DFT results

orthorhombic ordered Mg0.4Cd0.6S [Imm2, no. 44], neutral point defect V_Cd (site 1 of 2), 30-atom simulation cell / PBEsol+D3(BJ) (remark: doubtful: the moment doesn't fit the electron count, so bands are partly filled on this k-mesh) / net spin magnetisation per cell 1.593 μ_B / highest spin moment of any atom 0.189 μ_B
tetragonal AlFe2Zn [P4/mmm, no. 123], neutral point defect Zn_Fe, 32-atom simulation cell / r²SCAN+rVV10 (remark: doubtful) / net spin magnetisation per cell 36.29 μ_B
Al3N2P [Cm], neutral N vacancy (site 4 of 4), 36-atom cell / r²SCAN+rVV10 / net spin magnetisation per cell 1 μ_B / highest spin moment of any atom 0.077 μ_B
Cu2ZnSiSe4 [I-42m], In substituting for Zn, 1 in 4 / r2SCAN meta-GGA (remark: doubtful) / net spin magnetisation per cell 0.183 μ_B / highest spin moment of any atom 0.047 μ_B
double perovskite La2MgO6Ti, point defect Eu_La, 1 out of 8 / DFT (PBEsol) / net spin magnetisation per cell 6 μ_B / highest spin moment of any atom 6.075 μ_B
trigonal ordered Cd0.75Hg0.25Te [P3m1, no. 156], neutral point defect V_Cd (site 3 of 3), 32-atom simulation cell / r2SCAN meta-GGA (remark: doubtful: the moment doesn't fit the electron count, so bands are partly filled on this k-mesh) / net spin magnetisation per cell 0.563 μ_B / highest spin moment of any atom 0.095 μ_B
orthorhombic CdMgSe3Zn [Imm2, no. 44], neutral point defect H_i, 30-atom simulation cell / r2SCAN meta-GGA / net spin magnetisation per cell 1 μ_B / highest spin moment of any atom 0.260 μ_B
LiLa2FeO6 [R-3], W substituting for Fe, 1 in 4 / DFT (PBEsol) (remark: not the ground state) / net spin magnetisation per cell 8 μ_B / highest spin moment of any atom 2.041 μ_B
monoclinic Mg5MnS6 [C2/m, no. 12], neutral point defect V_Mg (site 2 of 3), 36-atom simulation cell / SCAN+rVV10 / net spin magnetisation per cell 13 μ_B / highest spin moment of any atom 4.429 μ_B
Cs2OsCl5Br [I4mm], S substituting for Br, 1 in 4 / r²SCAN-L / net spin magnetisation per cell 9 μ_B / highest spin moment of any atom 1.627 μ_B
trigonal Al4AsIn2N5 [P3m1, no. 156], point defect Pb_In (site 2 of 2), 1 out of 8 / PBEsol+SOC (remark: doubtful) / net spin magnetisation per cell 0.118 μ_B / highest spin moment of any atom 0.037 μ_B
β-B3Si, point defect Rh_Si (site 1 of 2), 1 out of 8 / r²SCAN+rVV10 / net spin magnetisation per cell 1 μ_B / highest spin moment of any atom 0.387 μ_B